First-principles data

evGW0@r2SCAN gives ordered Mo0.75W0.25S2 (Imm2, orthorhombic) a calculated band gap of 1.43 eV. DFT (r2SCAN) predicts that a slab model of the (001) surface of NiCo2 (~10 Å thick ({100} of the parent cubic lattice), outermost Co replaced by Fe) has a calculated band gap of 0.00 eV.